Simulation summary

| Compound | Space group | Functional | Calculated electronic band gap [eV] |
|---|---|---|---|
| orthorhombic K₂PdSb₂ | Cmcm | r2SCAN+rVV10 | 0.00 |